First-principles data

DFT (PBE) predicts that monoclinic BaMgOSe in Pm (remark: doubtful: the result may have an error that comes from the set-up or the analysis) has an average distance from the Mg site to its first coordination shell of 2.181 Å.